Compound	Symmetry	System	Theory	Remark	Result
Cl1 La5 Sn3	P6<sub>3</sub>/mcm	neutral N in an interstitial position, 36-atom supercell	HSE06	doubtful: the average over energy may be far from the value at the Fermi level itself, and can even change the other way	DOS within ~0.4 eV of E<sub>F</sub> 0.556 states/eV per atom
Al6 As5 P1	Cm	-	PBEsol	without LO-TO splitting	highest Γ-point phonon frequency 407 cm^-1
Cd1 Mg1 O6 Sn2	R3	-	PBEsol+D3	doubtful: it includes the strain energy of another functional's geometry	E<sub>mix</sub> (ref. CdSnO<sub>3</sub> and MgSnO<sub>3</sub>, both R-3) 4.000 meV atom⁻¹
AuCu5Sn6	P-3m1	Sb substituting for Sn (site 2 of 3), 5.56% Sb	r2SCAN	-	DOS within ~0.4 eV of E<sub>F</sub> 0.309 states/eV per atom
In1 Rh7	Fm-3m	neutral vacant Rh site (next to 2 In and 10 Rh), 32-site supercell, μ_In at the In-rich limit	MACE-MPA-0 (machine-learned potential)	-	E<sub>f</sub> 1.39 eV
Al1 Ba2 Ga3	Fmmm	-	OFR2	-	DOS within ~0.4 eV of E<sub>F</sub> 0.601 states/eV per atom
Hf1 Mg1 Pd1 Pt1(110) surface	F-43m	6.8 Å slab	HSE06	-	theoretical band gap 0.00 eV
Al1 Zn1 Zr2	I4/mmm	Pb substituting for Al, 1/8 substitution	HISS	-	DOS within ~0.4 eV of E<sub>F</sub> 0.575 states/eV per atom
Ge1 Pt1 Sc1(001) surface	Pnma	14.8 Å slab	HSE03	doubtful	DOS within ~0.2 eV of E<sub>F</sub> 0.398 states/eV per atom
Ir1 Li1 Sb1 Sc1(110) surface	F-43m	6.8 Å slab	vdW-DF-C09	-	work function Φ 2.19 eV
Cd3 S1 Se4 Zn2(11-20) surface	R3m	8.3 Å slab	r2SCAN	-	surface energy 0.36 J/m2
Ba1 Cu1 Sn1	P6<sub>3</sub>/mmc	neutral vacant Sn site, relative to the pure elements, supercell of 24 atoms	PBEsol	-	E<sub>f</sub> 1.93 eV
SnSiO3	R-3	-	r2SCAN+SOC	-	theoretical width of the largest electronic gap close to E<sub>F</sub> 2.540 eV; theoretical electronic gap between occupied and empty levels 2.540 eV
As4 Cd2 Ge1 Sn1(100) surface	I-4	15.1 Å slab	rev-vdW-DF2	-	theoretical min. direct gap 0.600 eV
V3Ru	Cmcm	Ta substituting for V (site 1 of 2), 4.17% Ta	r2SCAN	-	cell parameter a 5.987 angstrom; b-axis lattice constant 8.426 angstrom; lattice constant c 4.222 angstrom; doped-site bond distance d<sub>avg</sub>, averaged over the 14 nearest neighbours 2.783 angstrom; ΔV/V (per-atom volumes) 1.186 %
purple plague (AuAl<sub>2</sub>)	Fm-3m	Cd substituting for Al, 1/16 substitution	HSE06	-	DOS within ~0.4 eV of E<sub>F</sub> 0.261 states/eV per atom
La1 P1 Pd2 Sb1	P4/nmm	-	MS-B86bl	doubtful: it includes the strain energy of another functional's geometry	ΔE<sub>f</sub> -1.02 eV atom⁻¹
MgSc3In2	P4/mmm	-	r2SCAN	-	cell parameter a 3.572 angstrom; lattice constant c 10.55 angstrom; crystallographic density D<sub>x</sub> 4.796 g/cm³; nearest-neighbor distance averaged over all atoms 3.066 angstrom; shortest interatomic distance d<sub>min</sub> 3.055 angstrom
Al4 In1 P5	I-4m2	Sn substituting for In, 1/5 substitution	r2SCAN+D3(BJ)-ATM	-	theoretical width of the largest electronic gap close to E<sub>F</sub> 1.861 eV; theoretical electronic gap between occupied and empty levels 0.000 eV
SrAuCuSi2	I-4m2	Ni substituting for Cu, 1 in 5	PBEsol	-	DOS within ~0.4 eV of E<sub>F</sub> 0.370 states/eV per atom
Al1 Mo6 Ti2(110) surface	C2/m	8.3 Å slab	LDA	-	work function Φ 4.34 eV
Cu1 Sn4(101) surface	P4/nbm	6.4 Å slab	HSEsol	-	DOS within ~0.2 eV of E<sub>F</sub> 0.385 states/eV per atom
Au1 La2 Sb4	P-4m2	-	PBEsol	-	stiffness matrix element C33 87.19 GPa; stiffness matrix element C44 32.60 GPa; polycrystalline Poisson's ratio ν (Hill average) 0.295
Cd1 Mg1 Se3 Zn1(11-20) surface	P3m1	6.2 Å slab	HISS	-	theoretical band gap 3.26 eV
CeCo12B6	R-3m	neutral B-on-Co antisite (3-fold site), 38-atom cell	PBEsol	-	DOS within ~0.4 eV of E<sub>F</sub> 1.045 states/eV per atom; spin polarization near the Fermi level -23.47 %; net spin magnetic moment per cell 8.95 μB; largest on-site spin moment 0.815 μB
Al1 La1 Ni1 Pt1	R3m	Fe substituting for Al, 1/8 substitution	SevenNet-0 (machine-learned potential)	-	ΔE<sub>sub</sub> 1.79 eV
Mn2FePt3Ni6	P4/mmm	Co substituting for Ni (next to 4 Mn, 4 Ni and 4 Pt), 1 in 24	PBEsol	-	cell parameter a 3.693 angstrom; lattice constant c 10.66 angstrom; doped-site bond distance d<sub>avg</sub>, averaged over the 12 nearest neighbours 2.581 angstrom; ΔV/V (per-atom volumes) -0.027 %
MgTaN2	I41/amd	(101) surface, 3.8 Å film	MACE-MPA-0 (machine-learned potential)	-	surface energy 1.91 J/m2
Ga6 N5 Sb1	Pm	-	HSE06	-	DOS within ~0.4 eV of E<sub>F</sub> 0.085 states/eV per atom
B2 PdCu	-	-	PBEsol+SOC	doubtful: the average over energy may be far from the value at the Fermi level itself, and can even change the other way	DOS within ~0.4 eV of E<sub>F</sub> 1.150 states/eV per atom
Li2BrI	Cm	(010) surface, 6.5 Å film	r2SCAN+D3(BJ)-ATM	-	ionization energy 6.76 eV
Cd1 Pb2 Se4 Sn1(11-20) surface	R3m	4.2 Å slab	HSE06	-	ionization energy 5.31 eV